Calculated properties

We ran a mean-field microkinetic model on RPBE//rev-vdW-DF2 (worse than guessing on published processes) on thermal Ru ALD on Ru(0001) using sequential pulses of (ethylbenzene)(1,3-butadiene)Ru(0), O2 and CH3OH (doses: 10 Pa for 2 s then 100 Pa for 10 s then 100 Pa for 10 s, with 5 s purges, PhEt: ethylbenzene) (remark: this model missed its lab check; the precursor already loosens a ligand as it lands; the model has no sink for the precursor's carbon, so any that stays limits growth; self-limited growth) and found that its net Ru gain per ALD cycle at a substrate temperature of 200 °C is 0.69 atoms/nm², its net Ru gain per ALD cycle at a substrate temperature of 300 °C is 1.4 atoms/nm² and its net Ru gain per ALD cycle at a substrate temperature of 400 °C is 1.2 atoms/nm².